First-principles data

At the revTPSS level, La2Cu4GeSb3 (space group P-4m2) (remark: doubtful) shows a density of states within about 0.2 eV of the Fermi energy of 0.241 states/eV per atom.